Simulation summary

At the PBEsol level, AlCa2AsO6 [Fm-3m, no. 225] shows a lowest optical phonon at the zone centre (negative if imaginary) of -193.3 cm⁻¹, a mean electronic relative permittivity of 3.979, a long-wavelength refractive index (mean over directions) of 1.995 and a birefringence (extraordinary less ordinary index) of 0.000.

At the r2SCAN level, BiAuOTe [Cmme, no. 67] (at 4.5 GPa) shows a volume of 21 Å³ per atom.

At the r2SCAN level, BiIn4Sb2Se [I-42m, no. 121] shows a volume of 36 Å³ per atom.

At the PBEsol level, Cs2K2BeSb2 [R-3m] shows a lowest optical phonon at the zone centre (negative if imaginary) of 21.08 cm⁻¹.

At the r2SCAN level, ordered Cs1.5Rb0.5LiP [Pm, no. 6] (-1.5% uniaxial strain along [100]) shows a volume of 34 Å³ per atom.

According to MACE-MPA-0 (machine-learned potential), Y2ScAg3O6 [C2/m] (remark: without LO-TO splitting) has a top optical phonon of 554 cm⁻¹.

At the r2SCAN level, BiYMg2O6 [R3, no. 146] (remark: doubtful) shows a hole mass (harmonic mean over directions) of 3.691 m_e.

At the r2SCAN level, ZrIn2F6 [P-3m1, no. 164] (remark: doubtful) shows a hole mass (harmonic mean over directions) of 2.910 m_e.

At the PBEsol level, Co4Rh [I4/m, no. 87] shows a volume of 11 Å³ per atom.

According to HSE06, CaSn2S3 [P-3m1] has a volume of 24 Å³ per atom.

According to r2SCAN, Sn4S7O [P1, no. 1] has a volume of 27 Å³ per atom.

According to PBEsol, La2SnN [R-3m] (remark: doubtful) has a Drude plasma energy (along c) of 1.745 eV and a resistivity times mean free path, ρλ (along c) of 76.30 10⁻¹⁶ Ω m².

According to r2SCAN, MoRuIrO6 [P3m1] (+1% biaxial strain in the (0001) plane, other dimensions held) has a density of states within about 0.2 eV of the Fermi level of 0.248 states/eV per atom, a spin polarisation near the Fermi level of 11.68 %, a largest spin moment on one atom of 1.378 μB, an energy relative to the unstrained cell of 4.190 meV/atom and a mean in-plane stress, positive in tension of 6.763 GPa.

According to HSE06, NiIrMo2 [Pmmm, no. 47] (remark: doubtful: it includes the strain energy of another functional's geometry) has an energy of formation of -0.1 eV per atom.

According to PBEsol, Ba2LuO3Br [P4/nmm] has an energy of formation of -3.0 eV per atom.

According to rev-vdW-DF2, ordered W3Ge0.5Si0.5 [Pm-3, no. 200] has an energy of formation of 0.0 eV per atom.